| Compound | System | Functional | Remark | Result |
|---|---|---|---|---|
| methylated amorphous SiO2 (a model of SiOCH), with 2.8 Si-CH3 and 1.4 OH per nm² | reaction O-H* + Ru(dmpd)2 → O-Ru(dmpd)* + Hdmpd (Ru(dmpd)2 = bis(2,4-dimethylpentadienyl)ruthenium), 1.45 nm² cell | optB88-vdW//r²SCAN+rVV10 | r2SCAN+rVV10 missed its lab check on barriers; one patch of a glass that a learned potential made; the saddle may be that of another motion; the slab may have a lower form | activation barrier from the adsorbed state 1.32 eV; TS energy relative to separated reactants 0.17 eV |
| Cl-terminated Si(100)-(2×1) (one Cl per dimer atom) | etch step (*Si)2(*SiCl)SiCl + HF(g) → (*Si)2(*SiCl)SiF + HCl(g) (HF replacing Cl), 1.18 nm² supercell | HSE06-D3(BJ)//r²SCAN+rVV10 with a CCSD(T) cluster correction | r2SCAN+rVV10 missed its lab check on barriers | activation energy from the adsorbed state 1.38 eV; barrier height relative to the separated reactants 1.27 eV; ΔE‡_rev (adsorbed products → TS) 1.55 eV |
| bare Co(0001) | reaction aniline → NHPh* + H* (dissociative adsorption), 0.84 nm² cell | rev-vdW-DF2//r²SCAN+rVV10 | r2SCAN+rVV10 missed its lab check on barriers | activation energy from the adsorbed state 0.84 eV; transition state energy with respect to the isolated reactants -0.98 eV; activation energy for the back reaction 0.44 eV; ΔE‡_overall, largest rise from any state to a subsequent one 0.84 eV |
| hydroxylated m-ZrO₂(1̄11), bridging OH coverage 4.5 nm⁻² | reaction O-H* + Ru(chd)(CO)3 → O-Ru(CO)3(chd·H)* (Ru(chd)(CO)3 = tricarbonyl(1,3-cyclohexadiene)ruthenium), 1.33 nm² surface unit cell | optB88-vdW//r²SCAN+rVV10 | r2SCAN+rVV10 missed its lab check on barriers; a lower path may exist | activation barrier from the adsorbed state 2.00 eV; TS energy relative to separated reactants 1.10 eV |
| β-Si₃N₄(0001) surface with 6.0 NH₂/nm² and 6.0 NH/nm² | reaction N-SiH(NMe2)2* + NH3 → N-SiH(NH2)(NMe2)* + HNMe2 (co-reactant's ligand exchange; following N-H* + SiH(NMe2)3 → N-SiH(NMe2)2* + HNMe2; the grafted Si is bonded to one NH of the surface), surface cell area 1.50 nm² | ωB97M-V//r²SCAN+rVV10 | r2SCAN+rVV10 missed its lab check on barriers | activation energy from the adsorbed state 1.82 eV; transition state energy with respect to the isolated reactants 1.44 eV; ΔE‡_rev (adsorbed products) 1.62 eV |
| a-Al₂O₃ with an OH site density of 7.2 sites/nm² | reaction Si(nPr)Cl3 → SiC3H7Cl2* + Cl* (Si(nPr)Cl3 = trichloro(propyl)silane), 1.11 nm² surface unit cell | rev-vdW-DF2//r²SCAN+rVV10 | r2SCAN+rVV10 missed its lab check on barriers; includes a surface proton's move; one patch of a glass that a learned potential made; the slab has a lower form | activation barrier from the adsorbed state 0.40 eV |
| H-covered Si(001)-2×1 | reaction BCl3(g) + H* → BCl2* + HCl(g) (exchange with a surface group; the two bonds swap partners) at a surface Ge atom next to Si, 2.36 nm² cell | RPBE//r²SCAN+rVV10 | not checked against measurements | activation energy from the adsorbed state 1.63 eV; transition state energy with respect to the isolated reactants 1.84 eV; ΔE‡_rev (adsorbed products) 0.90 eV; ΔE‡_overall, largest rise from any state to a subsequent one, desorption step included 1.84 eV |
| Ru(0001) with 6.0 Cl per nm² on its terrace | etch step *RuO + *Cl → RuOCl(g) (the Ru is an adatom, and takes Cl from the terrace), 1.01 nm² cell | rev-vdW-DF2//r²SCAN+rVV10 | not checked against measurements; other bonds change too | activation energy referenced to the starting configuration of the path 0.00 eV |
| a-HfO₂ with an OH site density of 6.7 sites/nm² | reaction EtI → I* + C2H5* (EtI = iodoethane), 1.19 nm² surface unit cell | HSE06-D3(BJ)//r²SCAN+rVV10 | r2SCAN+rVV10 missed its lab check on barriers; one patch of a glass that a learned potential made | activation barrier from the adsorbed state 1.27 eV; TS energy relative to separated reactants 0.24 eV |
| bare Mo(110) | reaction GaMe3 → C3H8Ga* + H* (by C-H scission; GaMe3 = trimethylgallium), 1.12 nm² cell | optB88-vdW//r²SCAN+rVV10 | r2SCAN+rVV10 missed its lab check on barriers; a lower, reacted state exists | activation barrier from the adsorbed state 0.51 eV |
| bare C-type (bixbyite) Y₂O₃(111) | etch step HCl(g) → Cl (on 3 Y) + H (on 1 O) (HCl splitting its H-Cl bond, starting over Y and O), 1.94 nm² supercell | r²SCAN+rVV10 | not checked against measurements; no saddle was found | kinetic barrier from the starting point of the reaction pathway 0.00 eV |
| model native oxide of Mo: a-MoO₃, 4.1 OH nm⁻² | reaction EtOH → OEt* + H* (by O-H scission; EtOH = ethanol), 1.46 nm² surface unit cell | r²SCAN+rVV10 | this method missed its lab check on barriers; a lower path may exist; one patch of a glass that a learned potential made | activation barrier from the adsorbed state 1.19 eV; TS energy relative to separated reactants 0.03 eV |
| amorphous Ta2O5 with 4.7 OH per nm² | reaction O-H* + MoF6 → O-MoF5* + HF, 1.27 nm² cell | r²SCAN+rVV10 | this method missed its lab check on barriers; a lower path may exist; a proton moves first, over the path's highest saddle; includes a surface proton's move; one patch of a glass that a learned potential made; other bonds change too; the slab has a lower form | activation barrier from the adsorbed state 0.10 eV |
| amorphous WO3 with 4.1 OH per nm² (a model of tungsten's native oxide) | reaction MoCp2H2 → MoH(C5H5)2* + H* (MoCp2H2 = bis(cyclopentadienyl)dihydridomolybdenum), 1.46 nm² cell | HSE06-D3(BJ)//r²SCAN+rVV10 | r2SCAN+rVV10 missed its lab check on barriers; a higher saddle may lie on the way; an unconfirmed saddle; one patch of a glass that a learned potential made | activation barrier from the adsorbed state 1.43 eV; TS energy relative to separated reactants 0.06 eV |
| clean Si(001)-(2×1) with one As substituted at the closest like top-layer site that is not bonded to the reaction site | reaction GeH4(g) → GeH3* + H* (dissociative adsorption) at the two atoms of one dimer (bare Si and bare Si), surface cell area 2.36 nm² | r²SCAN+rVV10 | this method missed its lab check on barriers | activation energy from the adsorbed state 0.32 eV; transition state energy with respect to the isolated reactants -0.08 eV; activation energy for the back reaction 2.38 eV |
| Al(111) clean surface | reaction Cl* + SiMe3* → SiMe3Cl (ligand's removal by a reducing agent's fragment; following SiMe3Cl → SiMe3* + Cl*; the grafted Si is bonded to one Al of the surface), surface cell area 1.10 nm² | rev-vdW-DF2//r²SCAN+rVV10 | not checked against measurements | activation energy E_a 1.21 eV; ΔE‡_rev (adsorbed products) 0.92 eV |